Simulation summary

Within MACE-MPA-0 (machine-learned potential), TiP [Fm-3m] is found to have a bulk modulus of 114 GPa.

Within MACE-MPA-0 (machine-learned potential), Ga3Al3N4Sb2 [P3m1] is found to have a bulk modulus of 70 GPa.

Within GGA-PBEsol, Y3NbO7 [Cmcm] is found to have a bulk modulus of 149 GPa.

Within GGA-PBEsol, TiBi2AlO6 [R3] is found to have a bulk modulus of 127 GPa.

TaHf2Cr4Mo [Pmmm] (on the lattice of TaNb2Cr4Mo) was studied in GGA-PBEsol, where its bulk modulus equals 230 GPa.

Sc2TeS [P4/mmm] (same cell size and shape as Sc2TeSe) was studied in GGA-PBEsol, where its bulk modulus equals 66 GPa.

LaMnNP [P4/nmm] was studied in GGA-PBEsol, where its bulk modulus equals 169 GPa.

InGaTe2 [P3m1] was studied in r²SCAN+D3(BJ), where its bulk modulus equals 25 GPa.

Within DFT-LDA, Ru2CoPtNi2 [P4mm] is found to have a bulk modulus of 302 GPa.

Fe2NiPd [P4/mmm] was studied in EAM (force field), where its bulk modulus equals 147 GPa.

BaMgPH [P4/nmm] (same cell size and shape as BaMgAsH) was studied in GGA-PBEsol, where its bulk modulus equals 34 GPa.

Mn7Fe [Fm-3m] was studied in GGA-PBEsol, where its bulk modulus equals 313 GPa.

Within GGA-PBEsol, Cd4ZnS4Te [Imm2] is found to have a bulk modulus of 59 GPa.

Hg2SnGeBi3P [P1] was studied in PET-MAD-S 1.6 (machine-learned potential), where its bulk modulus equals 33 GPa.

Within MEAM (force field), Mn2Fe3Co2 [I4mm] is found to have a bulk modulus of 172 GPa.

MnCoGe [I4mm] was studied in GGA-PBEsol, where its bulk modulus equals 172 GPa.

Within MACE-MPA-0 (machine-learned potential), MoMnOsZn [F-43m] is found to have a bulk modulus of 211 GPa.

Mn2CoFe3 [Cmmm] was studied in MEAM (force field), where its bulk modulus equals 174 GPa.

Within GGA-PBEsol, Hf4Pd5In [P4/mmm] is found to have a bulk modulus of 146 GPa.

Within GGA-PBEsol, Hg3Bi3Te5Se [Cm] (remark: doubtful: the cells may differ in a second way, such as a distortion that only some of them made, so their differences needn't come from the stated change) is found to have a bulk modulus of 47 GPa.

Ni2AgSb [P4/mmm] was studied in r²SCAN, where its bulk modulus equals 142 GPa.

Within DFT-LDA, BaHgSi [P63/mmc] is found to have a bulk modulus of 61 GPa.

Within EAM (force field), Fe5Co5PtNi [Imm2] is found to have a bulk modulus of 200 GPa.

Within r²SCAN, Hf4BO3 [Pm-3m] (on the lattice of Hf4BN3) is found to have a bulk modulus of 218 GPa.